{"formula": "ScZr2Fe", "case": "(001) film, about 8 Å thick (on the ordered crystal's own axes)", "xc": "SOGGA", "work function Φ [eV]": 3.7}
{"formula": "Pd8AgZn2 (100)", "sg": "No. 12", "case": "19.6 Å film", "xc": "HSE06", "work function Φ [eV]": 4.7}
{"formula": "MnFe3Ni (11-20)", "sg": "No. 160", "case": "4.8 Å film", "xc": "HSE12s", "net magnetic moment μ [Bohr magnetons per atom]": 2.9}
{"formula": "Y5Ag (101)", "sg": "No. 123", "case": "13.6 Å film", "xc": "PBEsol", "surface energy γ [J/m2]": 1.2}
{"formula": "Ti4RuAlN2", "sg": "P-6m2", "xc": "PBEsol", "minimum optical phonon frequency ω_min at the Γ point (imaginary modes negative) [1/cm]": 67.43}
{"formula": "YHBrI", "case": "neutral missing H atom in a sheet, 36-atom cell", "xc": "HSE06", "remark": "doubtful", "IP [eV]": 4.3}
{"formula": "In2AlP3", "sg": "Cm", "case": "(010) surface, 6.1 Å film", "xc": "PBEsol", "surface energy γ [J/m2]": 0.9}
{"formula": "TiMo3 (110)", "sg": "No. 225", "case": "8.8 Å film", "xc": "SCAN+rVV10", "remark": "doubtful: it includes the strain energy of another functional's geometry", "surface energy γ [J/m2]": 3.0}
{"formula": "Ta2Pd3 (110)", "sg": "No. 139", "case": "4.0 Å film", "xc": "r2SCAN", "average DOS within approximately ±0.2 eV of the Fermi level [states/eV per atom]": 0.933}
{"formula": "Hf2MnRh", "sg": "No. 123", "xc": "PBEsol", "length of lattice vector a [Å]": 3.164, "c [Å]": 6.353, "density ρ [g cm⁻³]": 13.44, "nearest-neighbor distance averaged over all atoms [Å]": 2.722, "minimum interatomic distance [Å]": 2.699}
{"formula": "Fr2PoCl4Br2", "sg": "No. 139", "xc": "PBEsol", "E_f [eV atom⁻¹]": -1.4}
{"formula": "CaPd4Al6", "sg": "No. 187", "case": "neutral missing Al atom (12-fold site), 33-atom cell", "xc": "r2SCAN", "average outward displacement of the defect's nearest neighbors [Å]": -0.012, "maximum atomic displacement in the host lattice [Å]": 0.077}
{"formula": "ordered Sb2AsTe0.5S1.5", "sg": "No. 8", "xc": "HSE06+D3", "volume per atom [A^3/atom]": 26}
{"formula": "DyAl", "case": "(110)-oriented slab, about 10 Å thick, with Lu for the outermost Dy", "xc": "PBEsol+SOC", "average DOS within approximately ±0.2 eV of the Fermi level [states/eV per atom]": 2.084, "max. atomic spin moment ms [μB]": 4.520, "maximum magnitude of the site-projected orbital moment [μB]": 2.825}
{"formula": "LaPt3Sn", "sg": "No. 99", "xc": "mBEEF", "average DOS within approximately ±0.4 eV of the Fermi level [states/eV per atom]": 0.399}
{"formula": "Co2AuCu3Sn6 (11-20)", "sg": "No. 149", "case": "3.5 Å film", "xc": "AM05", "work function Φ [eV]": 4.3}
{"formula": "MgZrIrAl", "sg": "No. 216", "case": "Ga substituting for Al, 12.5% Ga", "xc": "PBEsol", "calculated largest gap near EF [eV]": 0.958, "calculated HOMO-LUMO gap [eV]": 0.958}
{"formula": "La3AgN", "sg": "Cmcm", "xc": "vdW-DF2", "average DOS within approximately ±0.4 eV of the Fermi level [states/eV per atom]": 0.958}
{"formula": "CuAuO2", "sg": "No. 98", "case": "Sn substituting for Au, 1 in 8", "xc": "PET-MAD-S 1.6 (machine-learned potential)", "substitutional energy [eV]": -2.3}
{"formula": "4Hb-TaS2", "case": "Sn substituting for Ta (site 2 of 2), 1 in 12", "xc": "optB88-vdW", "substitutional energy [eV]": 4.7}
{"formula": "TiTaNbMo6 (110)", "sg": "No. 42", "case": "8.6 Å film", "xc": "r²SCAN+SOC", "work function Φ [eV]": 4.1}
{"formula": "TiMn2Sb", "sg": "Fm-3m", "xc": "BEEF-vdW", "remark": "doubtful", "average DOS within approximately ±0.4 eV of the Fermi level [states/eV per atom]": 0.829, "spin polarisation of the electronic states near the Fermi level [%]": -39.56, "max. atomic spin moment ms [μB]": 2.953}
{"formula": "In2SeS", "sg": "P-6m2", "case": "P substituting for Se, 25% P", "xc": "rev-vdW-DF2", "remark": "doubtful", "total spin magnetic moment of the cell [μB]": 0.100, "max. atomic spin moment ms [μB]": 0.025}
{"formula": "Sn3PtS7Se", "sg": "No. 8", "case": "Sb substituting for Sn (next to 6 S), 1 in 6", "xc": "PBEsol", "remark": "doubtful: the moment doesn't fit the electron count, so bands are partly filled on this k-mesh", "total spin magnetic moment of the cell [μB]": 0.628, "max. atomic spin moment ms [μB]": 0.084}